{"formula": "indium gallium arsenide (In3GaAs4)", "sg": "R3m", "case": "Si dopant on a Ga site (Si_Ga), 1 out of 4", "xc": "r²SCAN", "lattice constant a [Å]": 4.256, "c [Å]": 41.58, "average distance from the impurity site to the 4 nearest atoms [Å]": 2.475, "lattice volume change on a per-atom basis [%]": 0.354}
{"formula": "Ge3Si2C3", "sg": "P3m1", "case": "neutral Ge antisite on the Si site (Ge_Si) (site 1 of 2), 32-atom supercell", "xc": "PBE+D3(BJ)", "mean density of states in a window of roughly ±0.4 eV centred on E_F [states/eV per atom]": 0.115}